Computed values

At the r²SCAN level, Y(TeO3)Cl [Pnma] shows a Cl quadrupolar coupling constant C_Q (absolute value) of 8.55 MHz and a position of the highest-frequency peak in the chlorine NQR spectrum of 4.28 MHz.
According to r²SCAN, BaCa₂La [P4/mmm] has an occupation n_5p per Ba atom of 6.0, a normalized first moment of the occupied Ba 5p projected density of states about E_F of -14.44 eV, an occupation n_5d per La atom of 2.8, a normalized first moment of the occupied La 5d projected density of states about E_F of -0.64 eV, an occupation n_4f per La atom of 0.1 and a normalized first moment of the occupied La 4f projected density of states about E_F of -0.42 eV.
At the r²SCAN level, AgMnO₄ [P2₁/c] shows a ratio of bulk modulus to shear modulus of 2.82, a longitudinal sound velocity of 3.32 km/s, a transverse elastic wave velocity v_t of 1.63 km/s, a mean sound velocity v_m of 1.83 km/s, a T_D of 229 K and a theoretical minimum κ_L of 0.65 W/(m K).
At the r²SCAN+rVV10 level, AcBi3S6 [P21/m] shows a main component V_zz of the EFG tensor at Ac of -12.6 ×10²¹ V/m² and an EFG asymmetry parameter η at the Ac site of 0.27.
At the r²SCAN level, Nb2Pd3 [I4/mmm] shows a spectral width of the indefinite-permittivity range of 0.00 eV and a mean ε2 over 800–2500 nm (interband only, no Drude term) of 61.
According to r²SCAN, Ba₄HfRu₃O₁₂ [R3̄m] has a compression modulus of 133 GPa.
According to r²SCAN, HfPd₉Ga₂ [P4/mmm] has a Ga quadrupolar coupling constant C_Q (absolute value) of 1.04 MHz and a position of the highest-frequency peak in the gallium NQR spectrum of 0.522 MHz.
At the r²SCAN+rVV10 level, BaLaNiS₃ [Cmcm] shows a magnetic moment of 0.0 Bohr magnetons per atom.
According to r²SCAN, Y₂Zn [Pnma] has a shear elastic modulus of 31.4 GPa, a Young's modulus of 78.9 GPa, a Poisson ratio (ν) of 0.26, a density ρ of 5.20 g/cc, an incompressibility K of 54.1 GPa and a universal anisotropy index (5G_V/G_R + K_V/K_R − 6) of 0.62.
At the r²SCAN level, Mg₂TaN₃ [Cmc2₁] shows an elastic constant C11 of 229 GPa, an elastic constant C12 of 94.1 GPa, an elastic constant C13 of 95.7 GPa, an elastic constant C22 of 229 GPa, an elastic constant C23 of 110 GPa and an elastic constant C33 of 143 GPa.
At the r²SCAN level, La3In2Al [P-3m1] shows an ε_2 at 3 eV excluding the intraband (Drude) term of 9.9 and an ε_2 at 5 eV excluding the intraband (Drude) term of 5.3.
According to r²SCAN, ScMg₅ [Cmmm] has a mean Bader basin volume V_Bader of Sc of 18.6 Å^3 and a mean Bader basin volume V_Bader of Mg of 23.7 Å^3.
At the r²SCAN+rVV10 level, RbBaVS₄ [P2₁/m] shows an elastic constant C44 of 11.1 GPa, an elastic constant C55 of 11.7 GPa, an elastic constant C66 of 8.8 GPa, an elastic constant C15 of -11.3 GPa, an elastic constant C25 of -0.9 GPa and an elastic constant C35 of 0.3 GPa.
According to r²SCAN, RaMg₃Pb₂ [C2/m] has an ε_2 at 0.5 eV excluding the intraband (Drude) term of 13, an ε_2 at 0.75 eV excluding the intraband (Drude) term of 23, an ε_2 at 1 eV excluding the intraband (Drude) term of 27, an ε_2 at 1.25 eV excluding the intraband (Drude) term of 24, an ε_2 at 1.5 eV excluding the intraband (Drude) term of 26 and an ε_2 at 2 eV excluding the intraband (Drude) term of 24.
At the r²SCAN+rVV10 shifted to the HSE06 gap level, C₁₆H₁₃N₃ [P1̄] shows an index of refraction at 22° to the a-axis for a wavelength of 589 nm of 1.59, a refractive index for 589 nm light polarised at an angle of 36° to the b-axis of 2.06 and a n (λ = 589 nm, E at 53° to c) of 2.94.
At the r²SCAN+SOC level, Ba₈Sr₃CaW₄O₂₄ [P1̄] shows a VB spin splitting of 0.00 meV, a valence-band spin-splitting coefficient α of 0.00 eV Å, a spin-splitting energy ΔE (CB) of 0.00 meV and a spin-splitting coefficient α_CB of 0.00 eV Å.